Calculated properties

Crystal  System  Method  Remark  Apparent barrier (transition state vs. separated reactants) [eV]  Reaction barrier from the adsorbed state [eV]
a-SiO2 (4.1 OH/nm²)  reaction O-[C8H11O2Si]* + Hf(NMe2)4 → O-Hf(NMe2)3* + [C8H11O2Si]NMe2 (Hf(NMe2)4 = tetrakis(dimethylamido)hafnium) at a full inhibitor layer of trimethoxy(phenyl)silane (bound by SiPh(OMe)3 + H* → SiC8H11O2* + CH4O; 2.1 per nm²), less one molecule per cell,, lateral cell area: 1.45 nm²  rev-vdW-DF2//r2SCAN+rVV10  not checked against measurements; from a constrained structure, not a true saddle; one patch of a glass that a learned potential made; the reference layer relaxed to a lower form; the slab has a lower form  0.24  1.16